Compound & Space group & Case & Theory & Remark & Result \\
\hline
beta-Si$_3$N$_4$ & - & complex formed by a C substitutional on N and a Si antisite on the N site, lowest formation energy configuration for each q & HSE06 & the pair may not be bound; not checked against measurements & change in charged-state formation energy at E$_F$ = VBM, q = -2, hydrostatic ΔV/V = -1.5% 370 meV; change in charged-state formation energy at E$_F$ = VBM, q = -2, hydrostatic ΔV/V = +1.5% -379 meV; strain-induced shift in formation energy under -2% in-plane biaxial strain on (001), q = -2, E$_F$ = E$_{VBM}$ 572 meV; strain-induced shift in formation energy under +2% in-plane biaxial strain on (001), q = -2, E$_F$ = E$_{VBM}$ -657 meV; strain-induced shift in formation energy for the lowest-energy defect orientation, uniaxial stress along [100], -1% strain, q = -2, E$_F$ = E$_{VBM}$ -143 meV; strain-induced shift in formation energy for the lowest-energy defect orientation, uniaxial stress along [100], +1% strain, q = -2, E$_F$ = E$_{VBM}$ -256 meV \\
a single Y adatom on monolayer 1T-SnS2 & - & - & rev-vdW-DF2 & the same calculation in r2SCAN+rVV10 missed its lab check on barriers & adatom migration barrier for hopping in the most favorable direction 1.091 eV \\
formation of CoCl* and Cl* from CoCl$_2$* on the Co/Si-terminated CoSi(100) slab at an initial coverage of 13.7 Si* per nm² & - & surface cell area 1.17 nm² & harmonic transition-state theory on r²SCAN+rVV10//rev-vdW-DF2 & the same calculation in rev-vdW-DF2 missed its lab check on clean surfaces' barriers; the saddle has no imaginary mode on a rigid slab; the slab's lower magnetic state isn't used & common logarithm of the reaction probability per molecule striking the surface from the gas at 300 °C 0.0 \\
SiH$_2$Cl$_2$* dissociating into SiH$_2$Cl* and Cl* on Ru/Si-terminated RuSi (CsCl type) (110) precovered with 16.5 Ru per square nanometre & - & surface cell area 0.97 nm² & RPBE//rev-vdW-DF2 & the program warned about an electronic state; an adsorbed state may be short-lived; it may split as it lands; the surface itself rearranges; a lower path, on which other bonds change too, may exist; the path may rise further; only an estimate, as no saddle converged; the reactant is unbound in this method, so this means little; the top lies below the separated reactants or products & activation barrier relative to the adsorbed reactant -0.12 eV \\
ZrO$_2$(001) (monoclinic, hydroxylated, 7.5 bridging OH/nm²) & - & band of the O-H stretch of hydrogen-bonded OH bonded to two Zr (the lower in wavenumber of 2 such; one mode per cell) at the reacting site after the step O-H* + MoO2Cl2 → O-MoO2Cl* + HCl, cell area 1.1 nm² & PBEsol & the product may have lower forms & ⟨d⟩ of the stretching bonds 1.021 Å \\
Ge(100)-(2×1), with one H on each dimer atom & - & reaction Ge-H* + Hf(NEtMe)4 → Ge-NEtMe* + HfH(NEtMe)3 (ligand's swap with surface hydrogen), 1.28 nm² cell & HSE06-D3(BJ)//r²SCAN+rVV10 & not checked against measurements & overall activation energy, largest rise from any state to a later one, with desorption included 1.76 eV \\
fluorinated m-HfO$_2$($\bar{1}$11) with 18.3 F/nm² & - & reaction Hf(CH3CN)2* + 4 F* → Hf vacancy + HfF4(CH3CN)2(g) at a top Hf atom (originally bonded to 6 F; already out on the surface, 6.3 Å from its lattice site), surface: rebuilt, cell area: 1.31 nm² & HSE06-D3(BJ)//r²SCAN+rVV10 & not checked against measurements; the surface has many rebuilt forms, and lower ones may exist; the surface is metastable, as it has a lower form & desorption energy of the volatile etch product 4.01 eV \\
bare Pt(111) & - & Ge atom (in GeH; bonded to H, and to 3 Pt of the surface) of reacted GeH4 (split into GeH (on Pt) and 3 × H (on Pt)), coverage 0.94 per nm² & r²SCAN ΔSCF on r²SCAN+rVV10 geometries & not checked against measurements; a 3p hole stands in for the 3d one; other products may be lower & work-function-corrected Ge 3d5/2 binding energy shift vs. Ge with 4 bonded H neighbours in GeH$_4$ vapour (Φ of the adsorbate-free surface added) -1.66 eV; initial-state Ge 3d5/2 binding energy shift (vs. Ge bound to 4 H in gaseous GeH$_4$, work function of the adsorbate-free surface added) 2.11 eV; final-state (FS) term of the Ge 3d5/2 CLS (ref. Ge bound to 4 H in GeH$_4$ gas, adsorbate-free surface WF added) -3.77 eV \\
acetylacetone (enol) adsorbed on GaAs(100)-(2×2), ending in As dimers with one H each & - & non-dissociative adsorption, θ = 0.78 nm⁻² & RPBE-D3//r²SCAN+rVV10 & not checked against measurements & adsorption energy E$_{ads}$ (negative = exothermic) -0.54 eV \\
H2Se adsorbed on bare C54-TiSi2(001) & - & coverage 0.64 per nm², reacted: split into SeH (on Si and Ti) and H (on Si and Ti), 1 Se-H bond opened & RPBE & not checked against measurements; the thin slab distorts; the surface is metastable, as it has a lower form; other products may be lower & energy of reactive adsorption from the gas phase, negative for exothermic adsorption -1.35 eV \\
zinc-blende SiGe & F$\bar{4}$3m & complex formed by the F interstitial and the O interstitial, an ordered alloy, charge 0, spin 1/2, about Cs symmetry, nucleus: Ge with 3 Si at 2.38 to 2.40 Å and 1 O at 2.61 Å, with the most spin & HSE06 & this charge is never the stable one; sensitive to the k-mesh; the isotropic part lacks core polarization & a$_{iso}$(⁷³Ge) -72.4 MHz; ⁷³Ge anisotropic hf coupling A$_{aniso}$ (A∥ = A$_{iso}$ + 2A_aniso) -20.3 MHz \\
a free-standing (010) film of 6 cation layers cut from polar orthorhombic (Pca21) HfO2 & - & polar axis c, 2×1 cell, bare, doped with 2 Al for Hf and 1 O vacancy per 53 Å² cell, dopants in the second cation layer at the face with the higher vacuum level before doping & r²SCAN on r²SCAN+rVV10 geometries & the same calculation in r2SCAN+rVV10 missed its lab check; the doped film is only metastable with the dopants in the middle & energy change on moving Al from the slab center to the given site (negative if downhill) -0.155 eV per Al \\
alpha-Al2O3 & R-3c & Co on Al's site, net spin 3 μB at charge -1 and 2 μB at charge -2 & HSE06 + one-dimensional multiphonon theory & such values missed their lab check badly, and real capture can be far faster & direct NMP electron capture cross section, 300 K, charge state -1 1e-17 cm²; direct NMP electron capture cross section, 150 K, charge state -1 2.7e-18 cm²; direct NMP electron capture cross section, 450 K, charge state -1 1.8e-17 cm²; nonradiative electron capture coefficient at 300 K, direct multiphonon emission, for a center initially in charge state -1 1.9e-10 cm³/s; E$_a$ of the electron capture cross section around 300 K, defect initially in charge state -1 0.04 eV \\
wurtzite GaN & P63mc & As on N's site next to interstitial N, net spin 1 μB at charge +2 and 0 μB at charge +1 & r²SCAN & it has rearranged away from the named sites; one charge is never the lowest (negative U); the pair isn't bound at some charges; such values missed their lab check & E(q = +2, R$_{eq}$ of q = +1) − E(q = +2, R$_{eq}$ of q = +2) 0.55 eV; Huang–Rhys factor S for relaxation in charge state +2 from the geometry of charge state +1 15; effective phonon energy ħΩ in charge state +2, along the +2/+1 configuration coordinate 31 meV; E(q = +1, R$_{eq}$ of q = +2) − E(q = +1, R$_{eq}$ of q = +1) 0.62 eV; Huang–Rhys factor S for relaxation in charge state +1 from the geometry of charge state +2 16; effective phonon energy ħΩ in charge state +1, along the +2/+1 configuration coordinate 33 meV \\
clean InN (10$\bar{1}$0) & - & reaction NH2N(CH3)2(g) → NH2* + N(CH3)2* (dissociative adsorption; NH2 goes to the In atom and N(CH3)2 to the N atom) at two bonded surface atoms (bare In and bare N), 1.61 nm² surface cell & r²SCAN+rVV10 & not checked against measurements; a carrier lies partly on the slab's underside & adsorption energy before reaction (negative if bound) -2.07 eV; reaction energy with the separated reactants as the zero of energy, to the product -2.34 eV \\
zircon (ZrSiO$_4$) & - & Y substitutional on Zr, total magnetic moment 2 μB for q = +1 and 1 μB for q = 0 & HISS + one-dimensional multiphonon theory with HSE06 coupling & such values missed their lab check badly, and real capture can be far faster & hole capture cross-section σ$_p$ at 300 K via direct multiphonon emission, defect charge q = 0 before capture 3e-15 cm² \\
α-cristobalite SiO$_2$(101) slab with 4.9 single Si–OH groups per square nanometer of surface & - & reaction O-AlMe(OiPr)* + H2O2 → O-Al(OMe)(OiPr)* + H2O (oxidant's insertion; following O-H* + AlMe2(OiPr) → O-AlMe(OiPr)* + CH4; the grafted Al is bonded to one O and one OH of the surface), 1.63 nm² supercell & HSE06-D3(BJ)//r²SCAN+rVV10 & not checked against measurements & energy barrier relative to the adsorbed reactants 1.62 eV; energy of the transition state with respect to the infinitely separated reactants 0.81 eV; reverse barrier from an intermediate 5.10 eV \\
formation of OsO$_3$(NH$_2$NH)(OH) from OsO$_4$ and N$_2$H$_4$ via gas-phase addition & - & - & ωB97X-D3(BJ) & a species has a lower, rearranged form & H–N distance in the product (broken bond) 3.20 Å; Mayer bond order (MBO) of the cleaved H–N bond in the product 0.00; interatomic distance R(Os-N) of the newly created bond in the product 1.93 Å; Mayer bond index for the Os-N bond formed in the product 1.17; interatomic distance R(H-O) of the newly created bond in the product 0.97 Å; Mayer bond index for the H-O bond formed in the product 0.96 \\
(2×1)-reconstructed Si(100) carrying one F on every dimer atom & - & etch step (*Si)2(*SiF)CF + F(g) → (*Si)2CF2 + *SiF• (F• breaking the C-Si dimer bond, from the C side; C in place of the reacting Si atom), 1.18 nm² surface cell & rev-vdW-DF2//r²SCAN+rVV10 & not checked against measurements; other bonds change too & reaction energy with the separated reactants as the zero of energy -4.56 eV \\
Os & P6$_3$/mmc & Bi in solid solution & PBEsol on r²SCAN geometries & the same calculation in r2SCAN missed its lab check on differences between solutes & Q$_{vac}$ (equilibrium, from the most stable site) 5.77 eV \\
Na and Sc co-doped wurtzite ZnO (8.33% and 8.33% of cation sites, respectively) & - & no applied stress, one SQS realization with cell contents Zn$_{40}$Na$_4$Sc$_4$O$_{48}$ & PBEsol & not checked against measurements & cell length a 3.286 Å; c 5.205 Å \\
clean (111)-oriented Cu$_2$O surface & - & surface Cu atom (bonded to O, and to N of the adsorbate; 0.3 Å below the adsorbate-free surface's top heavy atom) beside intact adsorbed SiMe3(NMe2), surface concentration Γ = 0.81 nm⁻² & r²SCAN ΔSCF on r²SCAN+rVV10 geometries & its lab check passed, but had no case like this; another termination may be more stable; the surface is metastable, as it has a lower form; its calibration, in a metal, may not carry over; less sure for a transition metal in a compound & Cu 2p3/2 binding energy (referenced to the vacuum level of the adsorbate-free surface, calibrated to one measured line) 937.74 eV \\
B substituting for Nb in amorphous Ni$_{60}$Nb$_{40}$ & - & unweighted average over sites & PBEsol on r²SCAN geometries & not checked against measurements; a learned potential made the glass; only 2 sites gave a value & E$_f$ of the substitutional defect relative to bulk B and bulk Nb 1.24 eV \\
Mo at the Σ5 (001) twist grain boundary in fcc Ir & - & substituting for Ir, 2.71 solute atoms per nm² & r²SCAN & - & shortest Mo–Ir interatomic distance 2.62 Å; Bader-analysis charge state of the molybdenum solute (negative = electrons gained) 1.24 e; additional expansion perpendicular to the boundary plane vs. the clean boundary 0.00 Å \\